Computed values

1. N on Si's site with added H near the interface of SiO2 on Si(001) (model 2), 8.3 Å into the Si from interface 1: r2SCAN (remark: one site in one model; not checked against measurements) energy gain on capture of a free H atom (positive if bound) without change of the charge state +1 2.27 eV
2. an N vacancy with added H near the interface of Si3N4 on the polar faces of GaN, 1.2 Å into the amorphous Si3N4 from interface 1, the Ga face, (0001), of GaN against Si3N4: HISS (remark: one site in one model; not checked against measurements) energy gain on capture of a free H atom (positive if bound) without change of the charge state +1 2.26 eV, energy gain on capture of a free H atom (positive if bound) without change of the charge state 0 3.12 eV, binding energy with respect to free atomic hydrogen for a Fermi level at the GaN conduction-band edge (positive means favourable) 2.41 eV
3. C_O-H complex near the a-Al2O3/a-In3GaZn2O8 interface, z = 5.3 Å into amorphous In3GaZn2O8, with z = 0 at interface 1: r2SCAN (remark: one site in one model; includes a wider rearrangement of the stack; the passivant doesn't stay bonded at the defect; an unsure charge correction; its depth differs with its charge; not checked against measurements) energy gain on capture of a free H atom (positive if bound) without change of the charge state +5 5.63 eV
4. N on Si's site with added H near the interface of HfO2 on Si(001), 1.8 Å into the Si from interface 1, the upper (001) face of Si against HfO2: HSE06 (remark: one site in one model; includes a wider rearrangement of the stack; its rebonding leaves an atom further out short of a bond; its depth differs with its charge; not checked against measurements) energy gain on capture of a free H atom (positive if bound) without change of the charge state -2 4.15 eV